First-principles data

| crystal | functional | remark | energy relative to the P-3m1 phase [meV atom⁻¹] |
|---|---|---|---|
| rock-salt magnesium telluride | LDA | doubtful: it includes the strain energy of another functional's geometry | -107.0 |